Computed values

compound  case  method  ⁴³Ca quadrupolar coupling constant C$_Q$ [MHz]  atomic spin population (Voronoi partitioning) [electrons]
monoclinic gallium oxide  Ca-In pair (Ca$_\text{Ga}$–In$_\text{Ga}$), charge 0, spin 1/2, on the Ga site with 6 O at a mean 2.00 Å and the Ga site with 6 O at a mean 2.00 Å, about C1 symmetry, nucleus: Ca with 6 O at 2.14 to 2.32 Å, part of the defect, 2.32 Å from the atom with the most spin  DD-PBE0 on HSE06 geometries  -4.12  -0.001